Simulation summary

r2SCAN run on Ba2 Hf4 O12 Pb1 Sr1 (I4/mmm, #139), uniaxial strain ε = -0.8% along [100] finished: strain energy Es = 0.717 meV/atom, uniaxial tensile stress (negative in compression) = -2.093 GPa
PBEsol run on chromium monocarbide (P-6m2, #187), using the WC cell parameters finished: compression modulus = 98 GPa
PBEsol run on hcp Ru (P63/mmc), at 10 GPa finished: relative volume change = -2.647 %
LDA run on Mo2 P1 Se2 (R-3m, #166) finished: D(E) averaged from about 0.2 eV below to about 0.2 eV above EF = 0.824 states/eV per atom
PBE run on manganese iridium cobalt silicide Mn₄IrCo₆Si₆ (Im-3m, #229) finished: enthalpy of formation = -0.4 eV per atom
PBE run on zirconium tungsten nitride ZrWN₂ (R-3m, #166) finished: enthalpy of formation = -0.8 eV per atom
MACE-MPA-0+D3(BJ) (machine-learned potential) run on Ga1 S1 Se1 Tl1 (P3m1, #156) finished: compression modulus = 29 GPa
r2SCAN run on barium zirconium hafnium oxide Ba₃ZrHf₂O₉ (P4/mmm, #123) finished: computed energy gap = 3.9 eV